Computed values

* rhombohedral Ca1 Hf1 O6 Pb1 Zr1 [R3m, no. 160]: DFT (PBE) (remark: doubtful: the cell and its end members may not have kept one structure) alloy formation enthalpy from the R3m parent compounds Pb2ZrHfO6 and Ca2ZrHfO6 2.535 meV atom⁻¹